Calculated properties

At the r2SCAN+rVV10 level, a randomly mixed alloy of Al$_{0.111}$Ga$_{0.889}$Sb (F$\bar{4}$3m) shows a mean atomic volume of 28.5 Å³ per atom.